compound	case	theory	remark	change in the mean O 1s − In 3d binding-energy difference relative to crystalline In₂O₃, highest of 8 quenched samples [eV]	1 × standard deviation of the change in the average binding-energy difference, O 1s minus In 3d, over 8 melt-quenched models [eV]	Δ⟨BE(O 1s) − BE(Zn 2p)⟩ vs crystalline ZnO, mean of 8 quenched samples [eV]	minimum over 8 quenched samples of the change in the average O 1s minus Zn 2p binding-energy separation relative to crystalline ZnO [eV]	change in the mean O 1s − Zn 2p binding-energy difference relative to crystalline ZnO, highest of 8 quenched samples [eV]	1 × standard deviation of the change in the average binding-energy difference, O 1s minus Zn 2p, over 8 melt-quenched models [eV]
amorphous multicomponent oxide with In, Ga and Zn cations in a mole ratio of 1:3:6	defect-free	r²SCAN ΔSCF	such values missed their lab check; a learned potential made the glass	0.39	0.11	-0.26	-0.32	-0.22	0.03